Computed values

Crystal & Space group & Case & Theory & Remark & Surface energy [J m⁻²] \\
\hline
copper silver selenide & Cmcm, #63 & (0 1 0) face & r²SCAN & - & 0.21 \\
Hf$_{2}$Sn & C2/m, #12 & (1 1 -1) face & r²SCAN & - & 1.61 \\
LiScSiO$_{4}$ & Pnma, #62 & (0 1 0) face & r²SCAN & - & 1.12 \\
Sc$_{5}$Zr$_{2}$Ta$_{3}$Os$_{10}$ & C2/m, #12 & (2 1 -1) face & r²SCAN & - & 2.97 \\
full-Heusler Ni$_{2}$ZrSn & - & (1 1 1) face, no spin & r²SCAN & - & 1.74 \\
Mg$_{6}$Pd$_{5}$HfBr$_{36}$ & P321, #150 & (01-12) face & r²SCAN & perhaps lowered by a distortion & 0.17 \\
PtGeAs & P2$_{1}$3, #198 & (1 0 0) face & r²SCAN & - & 0.75 \\
SiAs$_{4}$Se$_{8}$ & F-43m, #216 & (1 0 0) face & r2SCAN+rVV10 & - & 0.26 \\
Ho2Ni2Pb & Cmmm & (111) surface, no spin & r²SCAN & - & 1.16 \\
HgBe$_{3}$I$_{6}$ & R-3, #148 & (02-21) face & r2SCAN+rVV10 & - & 0.20 \\
HfRu2Ta3O12 & Cmm2 & (100) surface & r²SCAN & - & 1.11 \\
Mg5TeSe3S & R3m & (11-20) surface & r2SCAN+rVV10 & - & 0.82 \\
CuZr2O5 & P21/c & (100) surface & r2SCAN+U+rVV10 & - & 0.47 \\
CaGd$_{3}$Tb$_{4}$N$_{8}$ & Cmmm, #65 & (4 0 1) face & r²SCAN & - & 1.03 \\
Ti$_{2}$Os$_{3}$Ge & P-3m1, #164 & (10-12) face & r²SCAN & - & 2.75 \\
TiTaB3 & Cmcm & (101) surface & r²SCAN & - & 3.36 \\
Nb6I13F & Aea2 & (111) surface & r²SCAN & - & 0.08 \\
Hf$_{3}$N & P6$_{3}$22, #182 & (11-21) face & r²SCAN & - & 2.18 \\
SrCu$_{2}$Al & R-3m, #166 & (0001) face & r²SCAN & - & 0.87 \\
Hf$_{4}$Ir$_{2}$Pd$_{2}$Sn$_{2}$SbAs & C2, #5 & (2 0 1) face & r²SCAN & - & 1.89 \\
Ca$_{4}$Nb$_{2}$O$_{9}$ & P2$_{1}$/c, #14 & (1 0 -2) face & r²SCAN & - & 1.13 \\
Zr$_{30}$BeIn$_{4}$CBi$_{18}$ & P-31m, #162 & (10-11) face & r²SCAN & - & 1.18 \\
Li5IrPd4In6 & F-43m & (311) surface & r2SCAN+rVV10 & - & 1.22 \\
ScTaAl$_{2}$ & I4/mmm, #139 & (2 1 3) face & r²SCAN & - & 1.89 \\
Zr$_{6}$Pd$_{16}$Si$_{7}$ & R3m, #160 & (10-17) face & r²SCAN & - & 1.66 \\
YAgCdF6 & P-6 & (01-11) surface & r²SCAN & - & 0.71 \\
Rb$_{4}$NaSnWO$_{3}$F$_{9}$ & R3m, #160 & (11-20) face & r²SCAN & - & 0.40 \\
CaAgAsO$_{4}$ & Pnma, #62 & (0 0 1) face & r²SCAN & may be polar & 0.84 \\
Li$_{3}$Sr$_{2}$Bi & R-3m, #166 & (21-31) face & r2SCAN+rVV10 & - & 0.51 \\
NiPtSi2 & Pmc21 & (110) surface, no spin & r²SCAN & - & 1.44 \\
Mg$_{5}$Ta$_{3}$N$_{8}$ & R-3m, #166 & (01-12) face & r²SCAN & - & 1.28 \\
Na$_{6}$(BO$_{4}$)(BO$_{3}$) & P2$_{1}$, #4 & (1 1 0) face & r²SCAN & - & 0.52 \\